- amorphous InGaZnO4 cooled from the melt at 270 K/ps, O atom (bonded to 2 In and 1 Ga; 3.88 Å from the defect) at interstitial H (charge -1; as a hydroxyl; nearest metals Ga at 2.4 Å, In at 2.5 Å, Zn at 2.6 Å, In at 2.7 Å and Zn at 2.7 Å): HSE06 on r2SCAN geometries (remark: such values missed their lab check; a learned potential made the glass; it may ionize in a larger cell; metals trap two of the electrons, and in HSE06 such forms are almost never as stable as charge +1; includes a lasting rearrangement of the glass) ¹⁷O NMR quadrupolar coupling parameter C_Q 5.64 MHz